{"formula": "Nb2NiIr5", "sg": "Amm2", "xc": "DFT (r2SCAN)", "DOS at the Fermi level [per eV per atom]": 0.51}